{"formula": "InGaZnO₄", "sg": "P2/m", "case": "Zn–Si defect pair (Zn_Ga–Si_Ga), Ga and Zn ordered in rows, charge 0, C1 symmetry, local vibrational mode: the highest of 4", "xc": "r2SCAN meta-GGA", "remark": "its lab check passed, but had no case like this", "change in harmonic wavenumber when the defect's silicon-28 atom is replaced by silicon-30 [cm-1]": -13.6, "¹⁶O → ¹⁸O isotope shift of the harmonic frequency for an O atom 1.63 Å from the defect Si atom [cm-1]": -14.9}
{"formula": "monoclinic ZrO₂", "sg": "P2₁/c", "case": "H–N defect pair (Hᵢ–N_O), charge 0, at a 3-fold site of O, C1 symmetry, local vibrational mode: the 2nd highest of 2, a bend or wag of H across its bond to N", "xc": "r2SCAN meta-GGA", "isotopic shift in harmonic frequency on replacing the defect's ¹⁴N with ¹⁵N [cm-1]": -4.0}
{"formula": "monoclinic HfO2", "sg": "P21/c", "case": "interstitial F next to interstitial H, charge 0, C1 symmetry, local vibrational mode: the highest of 2, mainly a stretch of O-H", "xc": "r2SCAN meta-GGA", "deuterium isotopic shift Δν in the harmonic approximation (D substituted for the defect H) [cm-1]": -981.6, "ratio of harmonic wavenumbers before and after replacing the H atom in the defect with deuterium": 1.375, "¹⁶O → ¹⁸O isotope shift of the harmonic frequency for an O atom 0.97 Å from the defect H atom [cm-1]": -11.2}
{"formula": "bixbyite In2O3", "sg": "Ia-3", "case": "interstitial N, charge +2, C1 symmetry, local vibrational mode: the 3rd highest of 3, mostly of atoms other than the defect's N", "xc": "r2SCAN meta-GGA", "remark": "its lab check passed, but had no case like this", "isotopic shift in harmonic frequency on replacing the defect's ¹⁴N with ¹⁵N [cm-1]": -2.2}
{"formula": "sapphire (Al₂O₃)", "case": "H–Ca defect pair (Hᵢ–Ca_Al), charge +1, C1 symmetry, local vibrational mode: the 2nd highest of 3, a bend or wag of H across its bond to O", "xc": "r2SCAN meta-GGA", "deuterium isotopic shift Δν in the harmonic approximation (D substituted for the defect H) [cm-1]": -385.9, "ratio of harmonic wavenumbers before and after replacing the H atom in the defect with deuterium": 1.387}
{"formula": "zinc-blende BN", "case": "H–C defect pair (Hᵢ–C_B), charge +1, C3v symmetry, local vibrational mode: the only one, mainly a stretch of N-H", "xc": "r2SCAN meta-GGA", "remark": "rough, as the stretch pulls hard on its neighbours", "deuterium isotopic shift Δν in the harmonic approximation (D substituted for the defect H) [cm-1]": -728.1, "ratio of harmonic wavenumbers before and after replacing the H atom in the defect with deuterium": 1.375, "isotopic shift in harmonic frequency on replacing ¹⁴N with ¹⁵N at a site 1.05 Å from the defect's H [cm-1]": -3.2}
{"formula": "wurtzite GaN", "sg": "P63mc", "case": "P on N's site next to interstitial H, charge +1, Cs symmetry, local vibrational mode: the 6th highest of 6 found about its light atoms, mostly of atoms other than the defect's H, in a phonon gap", "xc": "r2SCAN meta-GGA", "remark": "its lab check passed, but had no case like this; the structure may be metastable in r2SCAN", "deuterium isotopic shift Δν in the harmonic approximation (D substituted for the defect H) [cm-1]": -5.3, "ratio of harmonic wavenumbers before and after replacing the H atom in the defect with deuterium": 1.013}
{"formula": "4H-SiC", "case": "O–P defect pair (Oᵢ–P_C), 4H polytype, charge -1, Cs symmetry, local vibrational mode: the only one found about its light atoms, mainly a stretch of Si-O", "xc": "r2SCAN meta-GGA", "remark": "the structure may be metastable in r2SCAN", "harmonic wavenumber shift Δν on substituting ¹⁸O for ¹⁶O at the defect's oxygen site [cm-1]": -21.4, "isotope shift of the harmonic wavenumber (¹³C in place of ¹²C at a nearby C) [cm-1]": -6.0}
{"formula": "alpha-quartz SiO₂", "case": "O–O defect pair (Oᵢ–Oᵢ), charge +1, C1 but nearly C2 symmetry, local vibrational mode: the only one, mainly a stretch of O-O", "xc": "r2SCAN meta-GGA", "remark": "its lab check passed, but had no case like this", "harmonic wavenumber shift Δν̃ of the doubly ¹⁸O-labeled defect relative to the ¹⁶O/¹⁶O defect [cm-1]": -97.7}
{"formula": "diamond cubic Si", "sg": "Fd-3m", "case": "Bi on Si's site next to interstitial F, charge 0, C3v symmetry, local vibrational mode: the only one, mainly a stretch of Si-F", "xc": "r2SCAN meta-GGA", "harmonic frequency shift on substituting ³⁰Si for ²⁸Si at a neighboring site 1.72 Å from the defect F atom [cm-1]": -6.5}
{"formula": "beta-Si₃N₄", "sg": "P6₃/m", "case": "H–C defect pair (Hᵢ–C_Si), charge +1, C1 symmetry, local vibrational mode: the 3rd highest of 5, shared by the defect's C and H", "xc": "r2SCAN meta-GGA", "¹²C→¹³C isotope shift of the harmonic frequency for the defect's C atom [cm-1]": -6.3, "isotopic shift in harmonic frequency on replacing ¹⁴N with ¹⁵N at a site 1.00 Å from the defect's H [cm-1]": -4.0}
{"formula": "monoclinic Ga₂O₃", "case": "O–O defect pair (Oᵢ–Oᵢ), charge -2, Ci symmetry, local vibrational mode: the only one, mainly a stretch of O-O", "xc": "r2SCAN meta-GGA", "remark": "its lab check passed, but had no case like this", "harmonic wavenumber shift Δν̃ of the doubly ¹⁸O-labeled defect relative to the ¹⁶O/¹⁶O defect [cm-1]": -57.6}
{"formula": "diamond-cubic Ge", "case": "H–Si defect pair (Hᵢ–Si_Ge), at the measured lattice, charge +1, C3v symmetry, local vibrational mode: the highest of 4, an asymmetric Si-H-Ge stretch", "xc": "r2SCAN meta-GGA", "remark": "rough, as the stretch pulls hard on its neighbours", "deuterium isotopic shift Δν in the harmonic approximation (D substituted for the defect H) [cm-1]": -566.9, "ratio of harmonic wavenumbers before and after replacing the H atom in the defect with deuterium": 1.406}
{"formula": "C", "sg": "Fd-3m", "case": "H–C defect pair (Hᵢ–Cᵢ), charge -1, Cs symmetry, local vibrational mode: the 3rd highest of 7 found about its light atoms, a bend or wag of H across its bond to C", "xc": "r2SCAN meta-GGA", "¹²C→¹³C isotope shift of the harmonic frequency for the defect's C atom [cm-1]": -6.6, "change in harmonic wavenumber when one carbon-12 atom 1.31 Å from the defect's carbon is replaced by carbon-13 [cm-1]": -8.2}
{"formula": "wurtzite ZnO", "sg": "P6₃mc", "case": "substitutional Mg on the Zn site, charge 0, C3v symmetry, local vibrational mode: the 2nd highest of 2, in a phonon gap", "xc": "r2SCAN meta-GGA", "remark": "its lab check passed, but had no case like this", "change in harmonic vibrational wavenumber when magnesium-26 replaces magnesium-24 in the defect center [cm-1]": -4.6}
{"formula": "cubic Y₂O₃", "sg": "Ia-3", "case": "Zr–Al defect pair (Zr_Y–Al_Y), charge -1, C1 symmetry, local vibrational mode: the only one found about its light atoms, mainly a stretch of O-Al", "xc": "r2SCAN meta-GGA", "remark": "its lab check passed, but had no case like this; the structure may be metastable in r2SCAN", "¹⁶O → ¹⁸O isotope shift of the harmonic frequency for an O atom 1.82 Å from the defect Al atom [cm-1]": -15.7}
{"formula": "HfZrO4", "sg": "Pc", "case": "vacancy of Zr next to interstitial H, polar orthorhombic phase, Hf and Zr in alternate (001) planes, charge -1, C1 symmetry, local vibrational mode: the 2nd highest of 3, a bend or wag of H across its bond to O", "xc": "r2SCAN meta-GGA", "¹⁶O → ¹⁸O isotope shift of the harmonic frequency for an O atom 0.98 Å from the defect H atom [cm-1]": -3.7}
{"formula": "zinc-blende Si₀.₅Ge₀.₅", "case": "Si self-interstitial, an ordered alloy, charge +2, Td symmetry, local vibrational mode: the 2nd highest of 2 found about its light atoms, mostly of atoms other than the defect's Si, 3-fold degenerate, in a phonon gap", "xc": "r2SCAN meta-GGA", "remark": "its lab check passed, but had no case like this; further local modes may be missing", "change in harmonic wavenumber when the defect's silicon-28 atom is replaced by silicon-30 [cm-1]": -0.5}
{"formula": "HfSiO₄", "sg": "I4₁/amd", "case": "H–vacancy defect pair (Hᵢ–V_Hf), charge -1, C1 symmetry, local vibrational mode: the highest of 3 found about its light atoms, mainly a stretch of O-H", "xc": "r2SCAN meta-GGA", "remark": "further local modes may be missing", "deuterium isotopic shift Δν in the harmonic approximation (D substituted for the defect H) [cm-1]": -954.0, "ratio of harmonic wavenumbers before and after replacing the H atom in the defect with deuterium": 1.372, "¹⁶O → ¹⁸O isotope shift of the harmonic frequency for an O atom 0.98 Å from the defect H atom [cm-1]": -11.8}